Calculated properties

HSE run on 2% biaxially compression-strained free-standing 2H-MoS2 monolayer carrying a single Ti adatom (remark: the same atoms are lower as another defect; a charge is only barely stable; such values missed their lab check) finished: (0/−) thermodynamic transition level above the valence band edge = 2.49 eV, (0/−) thermodynamic transition level below the conduction band edge = 0.01 eV, ε(0/-1) vs. vacuum = -3.79 eV
DD-RSH-CAM run on beta-Ga2O3 in C2/m, point defect Ca_Ga, 4i lattice site, nearest-neighbour shell of 6 O atoms, mean separation 2.00 Å (remark: the host's gap may be too wide; this method missed its lab check) finished: (+/−) thermodynamic transition level above the valence band edge = 1.96 eV, (+/−) thermodynamic transition level below the conduction band edge = 3.77 eV
DD-r2SCAN run on diamond cubic Si in Fd-3m, Zn on Si's site next to interstitial Cu, net spin 2 μB at charge +1 and 1 μB at charge 0 (remark: the spin is unsure) finished: (+/0) thermodynamic transition level above the valence band edge = 0.05 eV, (+/0) thermodynamic transition level below the conduction band edge = 1.09 eV
DD-r2SCAN run on α-Ge, point defect Cd_Ge, lowest-energy structure taken separately for each charge finished: (−/2−) thermodynamic transition level above the valence band edge = 0.24 eV, dε(-1/-2)/dP, referenced to the VBM = 9 meV/GPa, pressure coefficient of E_C − ε(-1/-2) = 39 meV/GPa; vs expt.: Ge (Fd-3m): defect level above the valence band 0.06 eV (for Cd, double acceptor, first ionization)
DD-r2SCAN run on monoclinic HfO2, (V_O + H_i) complex, oxygen site having 3 hafnium neighbours, mean distance 2.08 Å, excess of spin-up over spin-down worth 1 μB at charge 0 and 0 μB at charge -1, charge -1 relaxed to a metastable form (remark: one charge is never the lowest (negative U)) finished: (0/−) thermodynamic transition level above the valence band edge = 5.73 eV, (0/−) thermodynamic transition level below the conduction band edge = 0.85 eV
DD-RSH-CAM run on FeSi-type RuSi in P213, interstitial Pt (remark: an unsure finite-size correction; a lower state may be missing; spin-orbit coupling matters here, and is left out; less sure for a partly filled d or f shell; a charge may not be stable; this method missed its lab check) finished: (+/0) thermodynamic transition level above the valence band edge = 0.03 eV, (+/0) thermodynamic transition level below the conduction band edge = 0.44 eV, (0/−) thermodynamic transition level above the valence band edge = 0.18 eV, (0/−) thermodynamic transition level below the conduction band edge = 0.28 eV, (−/2−) thermodynamic transition level above the valence band edge = 0.29 eV, (−/2−) thermodynamic transition level below the conduction band edge = 0.18 eV
G0W0@r2SCAN + r2SCAN relaxation energies run on MgZnO2 in Pmc21, interstitial Cl, an ordered alloy (remark: a lower state may be missing; a charge may not be stable; the host's gap may be too narrow; the carriers probably lie mostly on the host's atoms; the guest may have taken a host atom's site; not converged with the cell's size; not checked against measurements) finished: (0/−) thermodynamic transition level above the valence band edge = 2.43 eV
r²SCAN run on HfSiO4 in I41/amd, (F_O + Ti_Hf) complex, lowest-energy structure taken separately for each charge (remark: not checked against measurements) finished: (0/−) thermodynamic transition level above the valence band edge = 5.05 eV, dε(0/-1)/dP, referenced to the VBM = 39 meV/GPa, pressure coefficient of E_C − ε(0/-1) = -14 meV/GPa
DD-RSH-CAM run on GaAlSb2 in P-4m2, point defect As_Al, ordered alloy (remark: a charge may not be stable; spin-orbit coupling matters here, and is left out) finished: (2+/+) thermodynamic transition level above the valence band edge = 0.23 eV, (2+/+) thermodynamic transition level below the conduction band edge = 0.93 eV
G0W0@r2SCAN + r2SCAN relaxation energies run on GaAl3P4 in P-43m, Si on P's site, an ordered alloy (remark: not converged with the cell's size; not checked against measurements) finished: (0/−) thermodynamic transition level above the valence band edge = 0.79 eV
HISS run on baddeleyite (ZrO2), point defect Nb_Zr, M_tot = 1 μ_B at q = 0, M_tot = 2 μ_B at q = -1 (remark: this method missed its lab check) finished: (0/−) thermodynamic transition level above the valence band edge = 4.98 eV, (0/−) thermodynamic transition level below the conduction band edge = 1.15 eV
HISS run on fluorite CaF2, point defect F_i, M_tot = 0 μ_B at q = +1, M_tot = 1 μ_B at q = 0 (remark: the spin is unsure; may be a broken-symmetry spin state; this method missed its lab check) finished: (+/0) thermodynamic transition level above the valence band edge = 1.22 eV, (+/0) thermodynamic transition level below the conduction band edge = 9.37 eV
HSE run on rhombohedral LiNbO3 in R3c, point defect B_Nb (remark: the host's gap is unsure) finished: (3+/2−) thermodynamic transition level above the valence band edge = 2.00 eV, (3+/2−) thermodynamic transition level below the conduction band edge = 3.13 eV
HSE run on anatase TiO2 in I41/amd, Cu on Ti's site, net spin 3 μB at charge 0 and 2 μB at charge -1 (remark: the same atoms are lower as another defect; the host itself traps this carrier about as well) finished: (0/−) thermodynamic transition level above the valence band edge = 0.83 eV, (0/−) thermodynamic transition level below the conduction band edge = 2.85 eV
DD-RSH-CAM run on HfZrO4 in Cmmm, point defect As_O, 4g site, 1 × Hf + 2 × Zr at avg. 2.10 Å (remark: an unsure finite-size correction; the carriers may be the host's own; a charge may not be stable; this method missed its lab check) finished: (7+/5+) thermodynamic transition level above the valence band edge = 1.21 eV, (7+/5+) thermodynamic transition level below the conduction band edge = 5.31 eV
HISS run on 2H-WSe2, point defect Ti_W, M_tot = 0 μ_B at q = 0, M_tot = 1 μ_B at q = -1 (remark: the spin is unsure; this method missed its lab check) finished: (0/−) thermodynamic transition level above the valence band edge = 0.20 eV, (0/−) thermodynamic transition level below the conduction band edge = 1.34 eV